La3SiTe2 (I4/mmm); r2SCAN+rVV10; compression modulus: 58 GPa
Ba2CaGa2N4 (Pnna); r2SCAN+rVV10; compression modulus: 85 GPa